DFT results

When Y2NiPdAs2 (space group Pmc2_1) (+1.6% uniaxial strain along [010]) is calculated with HSE06, the density of states within about 0.4 eV of the Fermi level is 0.240 states/eV per atom.

When RbAlSbH (space group P6_3mc) is calculated with PBEsol, the lowest optical phonon at the zone centre (negative if imaginary) is 43.09 cm⁻¹, the mean electronic relative permittivity is 7.009 and the long-wavelength refractive index (mean over directions) is 2.647.

When MgPt4Zn3 (space group I4/mmm) (+1.2% biaxial strain in the (100) plane) is calculated with SOGGA, the volume is 14.3 Å³/atom.

We ran MS2 on TiPd2Co (space group P4/mmm) and found that its density of states within about 0.2 eV of the Fermi level is 0.365 states/eV per atom, its mean Fermi velocity is 3.045 10⁵ m/s, its spin polarisation near the Fermi level is -85.08 % and its largest spin moment on one atom is 1.447 μB.

We ran OFR2 on RuIrO4 (space group Cmmm) (+1% uniaxial strain along [010]) and found that its volume is 10.6 Å³/atom.

When CH3F2NOS (space group P-1) (-2% biaxial strain in the (100) plane) is calculated with r2SCAN+D4, the volume is 10.9 Å³/atom.

Experiment gives CuCr2Te4 (normal spinel, Fd-3m) a saturation moment per atom of 0.704 μB. When CuCr2Te4 (space group Fd-3m) (spins up-up-down-down) is calculated with PBEsol, the net moment is 0.00 μB/atom.

When ilmenite ZnSnO3 is calculated with PBEsol, the energy of formation is -1.61 eV/atom.

When La2SbSe (space group Fd-3m) is calculated with r²SCAN, the volume is 31.8 Å³/atom.

When IrNi4 (space group I4/mmm) is calculated with LDA (remark: doubtful), the magnetocrystalline anisotropy (positive for an easy axis) is 0.066 meV/atom and the magnetocrystalline anisotropy per volume (positive for an easy axis) is 0.974 MJ/m³.

When TaMoCo3Al3 (space group Pmm2) is calculated with AM05, the density of states within about 0.2 eV of the Fermi level is 0.933 states/eV per atom, the spin polarisation near the Fermi level is -11.15 % and the largest spin moment on one atom is 0.766 μB.

When Sr2Ca2SbBiSe (space group I4mm) (on the lattice of Ba2Ca2SbBiSe) is calculated with r²SCAN, the calculated smallest direct gap is 1.170 eV.